* Fe4Mo (No. 87): GGA-PBEsol C13 193.2 GPa, C33 309.5 GPa, C44 133.3 GPa, highest spin magnetic moment among all atomic sites 2.183 μ_B, ν (Hill average) 0.315, polycrystalline longitudinal sound velocity 6.342 km/s
* CuRh3 (No. 187): GGA-PBEsol C13 163.5 GPa, C33 415.6 GPa, C44 74.38 GPa, ν (Hill average) 0.319, polycrystalline longitudinal sound velocity 5.785 km/s, v_t (polycrystal) 2.984 km/s
* Cs4HITe (No. 107): r²SCAN C13 8.25 GPa, C33 19.24 GPa, C44 3.88 GPa, ν (Hill average) 0.297, polycrystalline longitudinal sound velocity 2.101 km/s, v_t (polycrystal) 1.129 km/s
* Pt2Ta (No. 139): GGA-PBEsol C13 191.8 GPa, C33 499.8 GPa, C44 104.0 GPa, ν (Hill average) 0.378